Simulation summary

compound & space group & case & method & remark & highest spin magnetic moment among all atomic sites [μB] \\
\hline
monoclinic NaLiTiCoO4 & Cm & - & DFT-PBE & - & 2.541 \\
cubic VGe3 & Pm-3n & neutral H at an interstitial site, 32-atom cell & DFT-PBEsol & doubtful: the result may have an error that comes from the set-up or the analysis & 0.877 \\